Computed values

PET-MAD-S 1.6 (machine-learned potential) gives intermetallic NbW (space group Pm-3m) a volume of 17.0 Å³/atom.
DFT-r2SCAN predicts that the (311) surface plane of ThB₆ (thorium hexaboride) (space group Pm-3m) (4.9 Å film) has a mean distance to the nearest neighbour of 1.812 Å, a distance between the film's outermost nuclei of 4.775 Å and a shortest distance between two atoms of 1.612 Å.
vdW-DF-C09 predicts that the (101) surface plane of BaMn₂P₂ (barium manganese phosphide) (space group I4/mmm) (7.2 Å film) has a net moment of 0.82 μB/atom.
DFT-PBEsol predicts that As₂CrO₆ (space group P-31m) has a density of 5.413 g/cm³.
DFT-PBEsol predicts that ZrSiO4 (space group I41/amd) has a calculated smallest direct gap of 4.954 eV.
DFT (LDA) predicts that a neutral V_S center (site 4 of 8) in Zr₂WMoS₈ (zirconium tungsten molybdenum sulfide) (space group P3m1) (36-atom cell) (remark: doubtful: the average over energy may be far from the value at the Fermi level itself, and can even change the other way) has a density of states within about 0.4 eV of the Fermi level of 0.207 states/eV per atom.
r²SCAN+D3(BJ) gives BiSbSeTe₂ (space group P2₁/m) a volume of 32.0 Å³/atom.
rev-vdW-DF2 gives a freestanding sheet of GaInSSe (space group R3m) (1 layer) a calculated smallest direct gap of 1.909 eV.